Calculated properties

gaseous Rh(EtCp), name: (ethylcyclopentadienyl)rhodium by CCSD(T)//ωB97X-D3(BJ) (remark: not checked against measurements) => vertical ionization energy 6.37 eV, AIE 6.17 eV, EA_v 0.74 eV, adiabatic electron affinity (EA_a) 0.77 eV, vertical detachment energy of the anion 0.83 eV
beta-Ga$_{2}$O$_{3}$ (C2/m), V$_{\mathrm{Ga}}$–S$_{\mathrm{O}}$ pair, Ga site with 4 O neighbours at a mean 1.84 Å and O site with 3 Ga neighbours at a mean 1.91 Å, magnetic moment 1 μ_B at q = -2 and 0 μ_B at q = -3 by DFT-HSE06 (remark: one charge is never the lowest (negative U); the host also self-traps holes; such values missed their lab check) => luminescence band width at 0 K for capture of a hole by the defect with charge -3 0.49 eV
CH$_{3}$CH$_{2}$I* → CH$_{3}$CHI* + H* on Rh(111) already carrying 9.9 × 10¹⁴ CO/cm², periodic surface cell of 1.01 square nanometres by harmonic transition-state theory on r2SCAN+rVV10//rev-vdW-DF2 (remark: the same calculation in rev-vdW-DF2 missed its lab check on clean surfaces' barriers; the slab's lower magnetic state isn't used) => log10 of the forward rate coefficient in s⁻¹ at 200 °C 0.5, log10 of the forward rate coefficient in s⁻¹ at 300 °C 2.5, log10 of the forward rate coefficient in s⁻¹ at 400 °C 3.9, log10(s$_{r}$) at 300 °C, with s$_{r}$ the reactive sticking coefficient without blocking by the layer -4.5
amorphous phase of In-Ga-Zn-O with 1:4:1 cation stoichiometry, Ga atom (bonded to 4 O; 3.80 Å from the defect) at interstitial H (charge -1; as H on metal; nearest metals Ga at 1.7 Å, Zn at 1.9 Å, Ga at 2.5 Å, Ga at 2.6 Å and Ga at 3.2 Å) by DFT-r2SCAN (remark: not checked against measurements; a learned potential made the glass; usually not the lowest form at this charge; without the cell's charged background, about 0.2 eV higher per unit of positive charge; with the core hole its sign may differ) => initial-state gallium 1s core-electron binding energy minus its mean value in the film without defects -0.14 eV, initial-state gallium 1s core-electron binding energy minus that of the same atom without the defect -0.03 eV